First-principles data

Task: estimate the r2SCAN+D3(BJ) result for a nanosheet of PtSSe (remark: doubtful).
Answer: conduction band minimum below the vacuum level 4.35 eV